Calculated properties

RPBE predicts that an intact Al–O bond close to the Al2O3/In0.5Ga0.5As(001) interface with As termination (1.0 Å into the amorphous Al2O3 from interface 1, the upper As-terminated (001) face of In0.5Ga0.5As against Al2O3, total charge 0, reaction: Al-O + HCl → Al-Cl + H-O) (remark: one path at one site in one model; the bonds that change differ from those named; an end point may not be fully relaxed; the path dips below its start; not checked against measurements) has an energy of the reaction-path starting point relative to the neutral site and HCl at infinite separation of 1.57 eV.
r²SCAN predicts that V_O near the m-HfO2(001)/a-SiO2 interface (2.2 Å into the amorphous SiO2 from interface 1, total charge 0, reaction: among the atoms of Si-Si + HCl, a step that breaks Si-Si and Cl-H and forms Hf-Cl, Hf-O, Si-Cl, Si-O and Si-H) (remark: one path at one site in one model; not checked against measurements) has an energy of the reaction-path starting point relative to the neutral site and HCl at infinite separation of -0.23 eV and a ΔEFS vs. neutral site + HCl(g) of -2.37 eV.
RPBE gives an ordinary Si–O bond near the interface between the SiO2 film and the polar surfaces of GaN (1.3 Å into the amorphous SiO2 from interface 1, the Ga face, (0001), of GaN against SiO2, total charge 0, reaction: among the atoms of Si-O + HCl, a step that breaks O-H and forms O-H) (remark: one path at one site in one model; not checked against measurements) an energy of the reaction-path starting point relative to the neutral site and HCl at infinite separation of -0.40 eV and a ΔEFS vs. neutral site + HCl(g) of -0.57 eV.